Task: estimate the DFT-r2SCAN result for hexagonal SrSmThAl6 [P6mm].
Answer: cell volume per atom 24.9 Å³/atom

Q: What does DFT-r2SCAN give for tetragonal Ba3ZrO5 [P4/mmm]?
A: The cell volume per atom is 18.2 Å³/atom.